Calculated properties

crystal & system & theory & mobility of electrons in the cell [cm²/(V s)] & mobility of holes in the cell [cm²/(V s)] \\
\hline
chalcopyrite cadmium silicon diarsenide & light: lamp, lifetime: 1, gap: G0W0, bands: semilocal & AMSET (on r²SCAN's bands) & 2395.4 & 368.2 \\